First-principles data

Task: estimate the PBE+D3(BJ) result for Ga3 In3 Se4 Te2 (Cm, monoclinic).
Answer: enthalpy of formation -0.43 eV atom⁻¹

Task: estimate the MACE-MPA-0 (machine-learned potential) result for Li4Ti2SiGeO10 (P-4m2).
Answer: enthalpy of formation -2.67 eV atom⁻¹

Task: estimate the GGA-PBEsol result for palladium silicide (P-62m, hexagonal) (remark: doubtful: it includes the strain energy of another functional's geometry).
Answer: enthalpy of formation -0.74 eV atom⁻¹
As measured, it has a formation enthalpy of -240.2 kJ/mol, or -0.8297 eV/atom.

Task: estimate the PET-OMat-S (machine-learned potential) result for a sheet of Ta2PdSe6 (C2/m) (1 layer) (remark: doubtful: it includes the strain energy of another functional's geometry).
Answer: enthalpy of formation -0.70 eV atom⁻¹

Task: estimate the r²SCAN result for Hf1 O6 Ru1 Sr2 (I4/m, tetragonal) (remark: doubtful: it includes the strain energy of another functional's geometry).
Answer: enthalpy of formation -2.90 eV atom⁻¹

Task: estimate the GGA-PBE result for CaCrO4 (I41/amd).
Answer: enthalpy of formation -2.41 eV atom⁻¹
Experimentally, CaCrO4 (I41/amd) has a formation enthalpy of -1379 kJ/mol (tetragonal).

Task: estimate the PBE+D3 result for Al1 In1 O3 (R3c, rhombohedral) (remark: doubtful: it includes the strain energy of another functional's geometry).
Answer: enthalpy of formation -2.28 eV atom⁻¹

Task: estimate the MACE-MPA-0 (machine-learned potential) result for Al1 Ga2 In1 O6 (Cm, monoclinic).
Answer: enthalpy of formation -2.20 eV atom⁻¹

Q: What does GGA-PBEsol give for Cd3ZnS2Te2 (Cmm2)?
A: The enthalpy of formation is -0.49 eV atom⁻¹.

Q: What does GGA-PBEsol give for rhombohedral BiFeO3 (R3c) (remark: not the ground state; doubtful: it includes the strain energy of another functional's geometry)?
A: The enthalpy of formation is -1.20 eV atom⁻¹.

Q: What does GGA-PBE give for Ge1 Ni4 O8 Si1 (F-43m, cubic)?
A: The enthalpy of formation is -1.31 eV atom⁻¹.

Q: What does MACE-MPA-0+D3(BJ) (machine-learned potential) give for InGa2Al3As6 (Cm)?
A: The enthalpy of formation is -0.34 eV atom⁻¹.

Q: What does r2SCAN+rVV10 give for O5 Pt1 Se2 (C2/c, monoclinic) (remark: doubtful: it includes the strain energy of another functional's geometry)?
A: The enthalpy of formation is -0.68 eV atom⁻¹.

Q: What does GGA-PBEsol give for monoclinic copper(II) fluoride (P21/c, monoclinic)?
A: The enthalpy of formation is -1.47 eV atom⁻¹.
When CuF2 (P21/c) is measured, the formation enthalpy is -542.7 kJ/mol (298 K).

Task: estimate the SevenNet-l3i5 (machine-learned potential) result for ordered Ga0.5In1.5O3 (R3, rhombohedral).
Answer: enthalpy of formation -1.61 eV atom⁻¹

Q: What does LDA give for Bi2 Sb2 Se3 Te3 (Cm, monoclinic) (remark: doubtful: it includes the strain energy of another functional's geometry)?
A: The enthalpy of formation is -0.19 eV atom⁻¹.